First-principles data

We ran vdW-DF3-opt1 on the Hf2Ru(110) surface in P4/mmm, tetragonal (9.1 Å thick film) and found that its work function is 4.32 eV. We ran HSE06 on the Zr3Ni2Si4(110) surface in C2/m, monoclinic (10.8 Å thick film) and found that its work function is 3.66 eV. We ran PBEsol on the point defect Ni(Au) in Au3Cu in Pm-3m, cubic (1 out of 24) and found that its density of states within about 0.4 eV of the Fermi level is 0.315 states/eV per atom. When a neutral Ta vacancy (next to 3 Al, 12 Mn and 1 Ta) in Ta2CrMn8Al in P3m1 (36-atom cell, from the pure elements) is calculated with PET-OMat-S (machine-learned potential), the formation energy is 4.01 eV. When ZrAg5 in C2/m, monoclinic is calculated with EAM (force field), the shear modulus (Hill average) is 23.35 GPa, the Young's modulus (Hill average) is 64.77 GPa, the Poisson's ratio (Hill average) is 0.387, the longitudinal speed of sound in a polycrystal is 3.618 km/s, the transverse speed of sound in a polycrystal is 1.554 km/s and the elastic Debye temperature is 199.3 K. We ran HSE06 on the neutral point defect V(Se) (site 2 of 6) in RaGa2SiSe6 in P1, triclinic (30-atom supercell) and found that its mean outward shift of the defect site's first shell of neighbours is -0.380 Å and its largest shift of a host atom is 0.705 Å. When the point defect Mn(W) (site 1 of 3) in ditungsten trinitride in Cm, monoclinic (1 out of 12) is calculated with PBEsol+DMFT, the largest lasting moment of a d shell in the paramagnet is 0.319 μB and the largest instantaneous moment of a d shell is 1.845 μB. In the lab, NbCo3 (C15, Fd-3m) shows a saturation moment per atom of 0.128 μB. We ran OFR2 on NbCo3 in Pmmn, orthorhombic and found that its magnetic moment is 0.45 μB/atom.